Simulation summary

Calculations on interstitial Cu in rutile tin dioxide (charge +2, 1 unpaired electron) with hybrid DFT (HSE06) yield an on-site force constant of Cu (softest direction) of 5.0 eV/Å², an on-site force constant of Cu (intermediate direction) of 12.3 eV/Å² and an on-site force constant of Cu (stiffest direction) of 37.5 eV/Å².